First-principles data

r2SCAN meta-GGA predicts that a neutral vacancy on the nitrogen sublattice in Al₅C₃N (#194) (N-rich conditions) has a formation energy of 5.01 eV.

r2SCAN meta-GGA predicts that a neutral vacancy on the barium sublattice in Sc₂Ba₂O₅ (#46) (Ba-rich conditions) has a formation energy of 8.64 eV.

r2SCAN meta-GGA gives a neutral vacancy on the magnesium sublattice in Bi₃PbMg₅Li₃ (#160) (Mg-rich conditions) a formation energy of 1.07 eV.

r2SCAN meta-GGA predicts that a neutral N vacancy in LuHfN2 (R-3m) (N-rich) has a formation energy of 4.52 eV.

r2SCAN+U predicts that a neutral vacancy on the oxygen sublattice in Ni₆GeO₈ (#225) (O-rich conditions) has a formation energy of 4.67 eV.

r2SCAN meta-GGA gives a neutral O vacancy in Ti3GeO8 (P2/m) (O-rich) a formation energy of 4.78 eV.

r2SCAN meta-GGA predicts that a neutral vacancy on the sulfur sublattice in Y₂SiS (#63) (S-rich conditions) has a formation energy of 4.80 eV.

r2SCAN+rVV10 predicts that a neutral Sb vacancy in BiSbTe3 (R3m) (Sb-rich) has a formation energy of 1.13 eV.

r2SCAN meta-GGA gives a neutral vacancy on the indium sublattice in In₅Pt₂Ba (#71) (In-rich conditions) a formation energy of 1.26 eV.

r2SCAN meta-GGA predicts that a neutral vacancy on the oxygen sublattice in RhAsO₄ (#109) (O-rich conditions) has a formation energy of 2.89 eV.

r2SCAN meta-GGA predicts that a neutral Cu vacancy in Tl2Cu2SnTe4 (Fmm2) (Cu-rich) has a formation energy of 0.09 eV.

r2SCAN meta-GGA gives a neutral vacancy on the oxygen sublattice in Aurivillius-phase Ta₂Bi₂SrO₉ (#36) (O-rich conditions) a formation energy of 3.77 eV.